{"compound": "U2ON", "space_group": "R-3m", "method": "r²SCAN", "E_f [eV/atom]": -2.07}
{"compound": "Ti2V2AlC3", "space_group": "P3m1", "method": "r²SCAN", "E_f [eV/atom]": -0.78}
{"compound": "CaNi3", "space_group": "R-3m", "method": "GGA-PBE", "E_f [eV/atom]": -0.17}
{"compound": "rhombohedral BiFeO3", "space_group": "R3c, #161", "method": "r²SCAN+rVV10", "E_f [eV/atom]": -1.54}